First-principles data

Compound, System, Functional, Remark, Result
Al2SiO5 glass, "one He atom, lowest-energy site in one cell, centered 2.55 Å from the nearest atom of the pristine glass, shortest contact He–O 2.58 Å", r²SCAN on r²SCAN+rVV10 geometries, not checked against measurements; a learned potential made the glass, "solution energy (from the free gas, negative if bound) 0.11 eV"
Ti-N bond-breaking reaction in wet etching of an oxidized titanium nitride surface (modeled as the cluster Ti(OH)3-NH2) by aqueous HF, "1 M etchant, 3 more waters treated explicitly, bond from the metal to the incoming group forms first", ωB97M-V/SMD//B3LYP-D4, "this method missed its lab check; the change with temperature is unreliable; the metal has fewer neighbors than in many solids, so may react far more easily than its film; the metal may hold too few waters; ωB97M-V's barriers on metals are below measured ones", "Gibbs energy barrier at 80 °C (largest rise from the reactants or any minimum reached first) 32.8 kJ/mol; log10 of the Eyring rate per bond in s⁻¹ (80 °C, 1 mol/L of etchant) 8.0"
bare Ru(0001) surface, "ordered monolayer of the carboxylic acid C13H23F3O2 (R-COOH → RCOO* + ½ H2, R = 12,12,12-trifluorododecyl), 3.97 × 10¹⁴ molecules/cm², 1 per cell", rev-vdW-DF2, this kind of calculation missed its lab check; such changes were mostly too negative, change in work function on coating -0.61 eV
clean Mo(110) surface, "reaction [O]* + Mo(CO)6 → [O]Mo(CO)5* + CO at a full inhibitor layer of CF3COOH (bound by CF3COOH → C2OF3* + O* + ½ H2; 3.9 per nm²), cell footprint 1.54 nm², gas pressure set to 10 Pa", transition-state theory on r²SCAN+rVV10, not checked against measurements; with estimated vibrations, "log10 of the net rate per site in s⁻¹, ignoring competing reactions (150 °C) -21.6; log10 of the net rate per site in s⁻¹, ignoring competing reactions (250 °C) -18.2; log10 of the net rate per site in s⁻¹, ignoring competing reactions (350 °C) -15.8"
underdense amorphous InGaZnO4 of density 5.53 g/cm³, "O atom (bonded to 2 In and 1 Ga; to 2 In, 1 Ga and 1 Zn without the defect; 3.00 Å from the defect) at interstitial H (charge +1; as a hydroxyl; nearest metals In at 2.6 Å, In at 2.7 Å, Zn at 2.8 Å, Zn at 3.0 Å and In at 3.1 Å)", HSE06 on r²SCAN geometries, such values missed their lab check; a learned potential made the glass, quadrupole coupling C_Q of ¹⁷O 6.45 MHz
ytterbium-doped wurtzite AlN (8.33% of cation sites), "zero stress, one Al44Yb4N48 special quasirandom structure (SQS)", r²SCAN+rVV10, -, mean Born effective charge of Al (perpendicular to c) 2.55 e; mean Born effective charge of Al (along c) 2.70 e; mean Born effective charge of Yb (perpendicular to c) 2.91 e; mean Born effective charge of Yb (along c) 3.17 e; mean Born effective charge of N (perpendicular to c) -2.58 e; mean Born effective charge of N (along c) -2.74 e
Ruddlesden-Popper-type Ba2HfO4, "pseudomorphic (001) layer, equibiaxial strain 0%, crystal symmetry I4/mmm", r²SCAN+rVV10, not checked against measurements, strain energy relative to the stress-free cell 0.0 meV per formula unit; mean in-plane stress (positive if tensile) 0.0 GPa
amorphous oxide with a metal composition of In:Ga:Zn = 1:1:2, "O atom (bonded to 1 In, 2 Ga and 1 Zn; to 2 Ga and 2 Zn without the defect; 2.83 Å from the defect) at interstitial H (charge -1; as a hydroxyl; nearest metals Zn at 2.4 Å, Ga at 2.6 Å, Ga at 2.7 Å, Zn at 3.0 Å and Ga at 3.0 Å)", r²SCAN, "not checked against measurements; a learned potential made the glass; metals trap two of the electrons, and in HSE06 such forms are almost never as stable as charge +1; without the cell's charged background, about 0.2 eV higher per unit of positive charge; with the core hole its sign may differ", initial-state O 1s binding-energy shift (relative to its element's mean in the defect-free film) 0.34 eV; initial-state O 1s binding-energy shift (relative to the same atom without the defect) -1.02 eV